Simulation summary

1. ABC-type thermal ALD of Rh on Rh(100) (A = Rh(CH2CHCH2)3, B = O2, C = H2), doses: 10 Pa for 2 s then 100 Pa for 10 s then 100 Pa for 10 s, with 5 s purges: a mean-field microkinetic model on RPBE//rev-vdW-DF2 (worse than guessing on published processes) (remark: this model missed its lab check; the precursor already loosens a ligand as it lands; the model has no sink for the precursor's carbon, so any that stays limits growth; saturation is unsure, as dense layers rebuild the surface; self-limited growth) net per-cycle Rh growth at 100 °C 0.66 atoms/nm², net per-cycle Rh growth at 200 °C 1.2 atoms/nm², net per-cycle Rh growth at 300 °C 1.1 atoms/nm²